DFT results

[r²SCAN] Mg4Al6O13 in I-43m: formation energy = -3.11 eV/atom
[r²SCAN+U+rVV10] LiTiV2F15 in R3c, NM calculation: formation energy = -3.02 eV/atom
[r²SCAN] KNaTiGeO5 in Cmme: formation energy = -2.38 eV/atom
[PBEsol] CsNi3Ge4 in R-3m: formation energy = -0.25 eV/atom
[r²SCAN] Na2Li2BaMo3O12 in I4_1/acd, NM calculation: formation energy = -2.38 eV/atom
[r²SCAN+rVV10] ordered Ge0.375Si0.625 in Pmma: formation energy = 0.01 eV/atom
[r²SCAN] CsTiVW7Si18N36 in P-6m2: formation energy = -1.14 eV/atom
[r²SCAN] ordered In0.5Al0.5As in Pca2_1: formation energy = -0.50 eV/atom
[r²SCAN] Zr2PO2 in P-3m1: formation energy = -2.64 eV/atom
[r²SCAN] Zr2Mo3C5 in P6_3/mmc: formation energy = -0.45 eV/atom
[r²SCAN+rVV10] CaGeAs in P2_1/m: formation energy = -0.76 eV/atom
[r²SCAN] ScWMo2 in Fm-3m: formation energy = 0.14 eV/atom